Computed values

1. monoclinic zirconium(IV) oxide, Ca_Zr–F_O pair, charge 0, spin 1/2, on the O site with 3 Zr at a mean 2.09 Å, about C1 symmetry, nucleus: Zr with 7 O at 2.05 to 2.30 Å, 4.03 Å from the atom with the most spin: DD-PBE0 on HSE06 geometries (remark: this charge is never the stable one; the isotropic part is numerically unsure by about 3 MHz; the isotropic part lacks core polarization) ⁹¹Zr isotropic hyperfine coupling constant -9.06 MHz
2. hafnium zirconate (Pc), Al_Zr–N_O pair, polar orthorhombic phase, Hf and Zr in alternate (001) planes, charge +1, spin 1/2, on the O site with 1 Hf and 2 Zr at a mean 2.11 Å, about C1 symmetry, nucleus: Zr with 7 O at 2.09 to 2.31 Å, 3.13 Å from the atom with the most spin: DD-PBE0 on HSE06 geometries (remark: the isotropic part is numerically unsure by about 3 MHz; the isotropic part lacks core polarization) ⁹¹Zr isotropic hyperfine coupling constant -16.4 MHz